At the HSE level, MgHfNi₂ (No. 225) shows a formation energy of -0.32 eV per atom.
At the PBEsol+D3(BJ) level, ordered In₀.₂₅Ga₀.₅Al₀.₂₅As (No. 25) (remark: doubtful: it includes the strain energy of another functional's geometry) shows a formation energy of -0.27 eV per atom.
According to LDA, Fe4Al3 (I4/mmm) (remark: doubtful: it includes the strain energy of another functional's geometry) has a formation energy of -0.21 eV per atom.
According to r²SCAN, Pb₂SnCl₆ (No. 166) (remark: doubtful: it includes the strain energy of another functional's geometry) has a formation energy of -1.24 eV per atom.
According to GGA-PBEsol, ordered HgSe₀.₅S₀.₂₅Te₀.₂₅ (No. 6) has a formation energy of -0.17 eV per atom.
At the r²SCAN level, Cd5HgSe6 (P31m) shows a formation energy of -0.68 eV per atom.
According to GGA-PBEsol, Fr2CuAgS3O (Cm) has a formation energy of -0.56 eV per atom.
At the rev-vdW-DF2 level, Rb₂Pd₃Se₄ (No. 69) shows a formation energy of -0.68 eV per atom.
According to PET-OMAD-S (machine-learned potential), chalcopyrite ZnGeAs2 (I-42d) has a formation energy of -0.13 eV per atom. When ZnGeAs2 (I-42d) is measured, the formation enthalpy is -73.2 kJ/mol.
According to r2SCAN+SOC, AuAgIn₂ (No. 6) (remark: doubtful: it includes the strain energy of another functional's geometry) has a formation energy of -0.14 eV per atom.
According to r²SCAN, ordered Cd₀.₂₅Hg₀.₂₅Zn₀.₅Te (No. 160) has a formation energy of -0.45 eV per atom.
According to vdW-DF3-opt1, Mg₅ZnS₂Se₂Te₂ (No. 1) has a formation energy of -1.11 eV per atom.
According to MACE-MPA-0 (machine-learned potential), In2SnGeTe4 (P2/m) has a formation energy of -0.26 eV per atom.
At the r²SCAN level, ordered CdS₀.₆Se₀.₂Te₀.₂ (No. 44) shows a formation energy of -0.74 eV per atom.
At the HSE level, Nb3Rh (Pm-3n) (remark: doubtful: it includes the strain energy of another functional's geometry) shows a formation energy of -0.41 eV per atom.
At the PET-OMat-S+D3(BJ) (machine-learned potential) level, ZrSn2S2Se4 (P3m1) shows a formation energy of -0.77 eV per atom.
At the HSE level, TiTaNi₂Al₄ (No. 25) shows a formation energy of -0.32 eV per atom.
At the r²SCAN level, In₄GeO₈ (No. 12) shows a formation energy of -1.71 eV per atom.
According to r²SCAN, MgZn₂O₃ (No. 44) has a formation energy of -2.03 eV per atom.
According to GGA-PBEsol, NbCo₄Al₅ (No. 123) has a formation energy of -0.56 eV per atom.
At the TM level, TaAl₂ (No. 63) (remark: doubtful: it includes the strain energy of another functional's geometry) shows a formation energy of -0.26 eV per atom.
At the PET-MAD-S 1.6 (machine-learned potential) level, Cs3H2F (P-3m1) shows a formation energy of -1.12 eV per atom.
According to GGA-PBEsol, Y₄LaAl₅ (No. 123) has a formation energy of -0.42 eV per atom.
At the GGA-PBEsol level, SrCa2Zn2 (Cmmm) shows a formation energy of -0.17 eV per atom.
At the OFR2 level, Hf3TiGe2 (Fmm2) shows a formation energy of -0.65 eV per atom.
According to LDA, Zr₅Sn₃O₁₆ (No. 1) (remark: doubtful: it includes the strain energy of another functional's geometry) has a formation energy of -3.14 eV per atom.
According to LDA, ZnPt₅ (No. 12) has a formation energy of -0.23 eV per atom.
According to optPBE-vdW, TiRhPdAg (Pmmm) has a formation energy of -0.41 eV per atom.
According to GGA-PBEsol, BaNi₃ (No. 166) has a formation energy of 0.00 eV per atom.
At the HSE level, Nb₂V₃Zn (No. 38) shows a formation energy of 0.02 eV per atom.
According to r2SCAN-L, K₃Ag₃P₂ (No. 166) has a formation energy of -0.39 eV per atom.
According to LDA, Mg₂SiS₄ (No. 121) has a formation energy of -1.19 eV per atom.